Computed values

orthorhombic Ba5Si2N6 (010) surface in P212121, terminated by Ba over Ba, N and N | DFT-r2SCAN (remark: The ionisation energy lies outside the usual range, so it may be wrong) | surface formation energy 0.70 J/m2
orthorhombic lithium barium silicide (Li2BaSi) in Pmmn, (010) surface plane, terminated by Li over BaSi | DFT-r2SCAN | surface formation energy 0.58 J/m2
triclinic Ba3Si2B6O16 (010) surface in P-1, terminated by Ba over O | DFT-r2SCAN | surface formation energy 0.74 J/m2
Sc2Fe in I4/mmm, (001) surface, ending in Sc over Fe | DFT-r2SCAN | surface formation energy 0.88 J/m2
TlErS2 in R-3m, (10-14) surface, ending in S over TlEr | r2SCAN+rVV10 | surface formation energy 0.58 J/m2
triclinic calcium arsenate fluoride apatite (100) surface, terminated by half a layer of Ca over 2 O, O and Ca3As3O4F | DFT-r2SCAN | surface formation energy 0.67 J/m2
hexagonal intermetallic LaZnGa (0001) surface in P63/mmc, terminated by half a layer of La over ZnGa | DFT-r2SCAN | surface formation energy 1.16 J/m2
trigonal barium strontium gallium silicide (BaSrGa2Si2) in P-3m1, (10-10) surface plane, terminated by half a layer of BaSr over GaSi | DFT-r2SCAN | surface formation energy 0.90 J/m2
La2Al4O9 in Pbam, (010) surface, ending in La over 2 O and Al | DFT-r2SCAN | surface formation energy 1.29 J/m2
trigonal nickel manganese oxide (NiMn2O6) in P-31m, (10-10) surface plane, terminated by MnO2 over NiO2 | DFT-r2SCAN | surface formation energy 0.74 J/m2
olivine-type Ca2GeS4 (110) surface, terminated by S over S | r2SCAN+rVV10 | surface formation energy 0.90 J/m2
monoclinic titanium monoxide (001) surface, terminated by half a layer of O over TiO | DFT-r2SCAN | surface formation energy 1.68 J/m2
tetragonal lanthanum palladium antimonide (LaPdSb2) in P4/nmm, (100) surface plane, terminated by LaPdSb2 over LaPdSb2 | r2SCAN+rVV10 | surface formation energy 1.04 J/m2
monoclinic silver vanadium oxide (AgV3O8) in P21/m, (10-1) surface plane, terminated by half a layer of Ag over O | DFT-r2SCAN | surface formation energy 0.47 J/m2
hexagonal titanium copper antimonide (Ti5CuSb3) in P63/mcm, (0001) surface plane, terminated by half a layer of Ti2Cu over Ti3Sb3 | DFT-r2SCAN | surface formation energy 1.43 J/m2
HoPt2 in Fd-3m, (111) surface, ending in half a plane of Pt over Ho | DFT-r2SCAN | surface formation energy 1.77 J/m2
MgNiGe in Pnma, (001) surface, ending in Mg over Ge | DFT-r2SCAN | surface formation energy 1.31 J/m2
Ba3As14 in P21/c, (011) surface, ending in As over half a plane of As, Ba, As, As and 2 As | r2SCAN+rVV10 | surface formation energy 0.40 J/m2
orthorhombic Zn2SnGeN4 (010) surface in Pmn21, terminated by Zn2N2 over SnGeN | DFT-r2SCAN | surface formation energy 1.12 J/m2